Calculated properties

Task: estimate the r2SCAN on HSE06 geometries result for the Pd-H pair (Pd_Si–H_i) in Si (charge 0, spin 1/2, about C1 symmetry, nucleus: Si with 3 Si at 2.33 to 2.37 Å, 1 Pd at 2.41 Å and 1 H at 2.57 Å, with the most spin) (remark: the isotropic part lacks core polarization).
Answer: ²⁹Si isotropic hyperfine coupling constant -142 MHz and anisotropic HF interaction constant b for ²⁹Si (defined by A∥ = a + 2b) -27.8 MHz

Task: estimate the r2SCAN+rVV10 result for Ti lattice-matched in-plane to an Ag(111) substrate (remark: this method missed its lab check on wetting).
Answer: incremental formation energy per atom of layer 1 vs. unstrained bulk metal (negative values indicate wetting) 0.73 eV, per-atom energy of added monolayer 2 with the unstrained bulk metal as zero -0.27 eV, per-atom energy of added monolayer 3 with the unstrained bulk metal as zero 0.14 eV, change in surface energy on adding the first monolayer, relative to the bulk metal 1.62 J/m², binding energy per atom of the first monolayer relative to free atoms (positive = bound) 4.15 eV and energy per film atom to move the first monolayer from on top of the substrate to just below its top layer -0.47 eV